Computed values

Q: What does r²SCAN give for Ca1 Mg1 Mo2 N4 [P6_3/mmc]?
A: The crystallographic density D_x is 6.24 g/cm^3, the energy above the convex hull of competing phases is 21 meV/atom and the cohesion energy is 5.33 eV per atom.

Q: What does r²SCAN give for NiPd7 [Fm-3m]?
A: The bulk elastic modulus is 185 GPa.

Task: estimate the r²SCAN result for In1 Nb1 Sn1 [P4/mbm].
Answer: V/N 23.9 Å^3/atom

Task: estimate the r²SCAN result for Ba1 Be4 O5 [C2].
Answer: V/N 10.1 Å^3/atom

Task: estimate the r²SCAN+U result for CrMo2F9 [Cmcm].
Answer: bulk elastic modulus 33 GPa

Task: estimate the r²SCAN result for a (001)-oriented surface of Ge1 Ni9 [P4/m].
Answer: surface energy 2.34 J m⁻²

Q: What does r²SCAN give for Mg2NbN3 [Ccc2]?
A: The computed min. direct gap is 2.08 eV.

Task: estimate the r²SCAN+rVV10 result for Cu5 In1 Se4 [P1].
Answer: V/N 19.6 Å^3/atom

Task: estimate the r²SCAN+DMFT at 600 K with J = 0.32 eV and a fixed double counting, paramagnetic result for Pd1 Se4 V1 [R-3m] (j: 0.32, double counting: fixed, bands: r2scan, kelvin: 600).
Answer: gap in the paramagnetic DMFT spectral function 0.0 eV, largest dynamically screened local magnetic moment along a single axis in the paramagnetic phase (DMFT) 0.55 μ_B and largest DMFT instantaneous on-site magnetic moment (z component) 1.71 μ_B

Q: What does r²SCAN give for the (011) surface of AgSbTeO6 [Imma] (another cut) (remark: may be polar)?
A: The surface energy is 0.95 J m⁻².

Q: What does GW (G0W0 from HSE06) give for Zr6NS5O21F15 [P1] (start: HSE06)?
A: The computed band gap is 5.78 eV.

Task: estimate the r²SCAN result for Co2 Hf2 N5 Nb1 [C2/m].
Answer: magnetic moment 0.00 μB per atom

Task: estimate the r²SCAN result for a (11-26)-oriented surface of Al1 Fe8 [R-3].
Answer: work function Φ 4.06 eV

Q: What does r²SCAN give for magnesium thioaluminate [Pmn2_1]?
A: The bulk elastic modulus is 41 GPa.

Task: estimate the r²SCAN+rVV10 result for S5 Sc2 Ta1 [P2/c].
Answer: V/N 20.6 Å^3/atom

Q: What does r²SCAN give for mu-Nb6Co7?
A: The current spin polarization along the optimal direction is 0.00 %, the largest altermagnetic band splitting is 0.00 eV and the average altermagnetic spin splitting is 0.000 eV.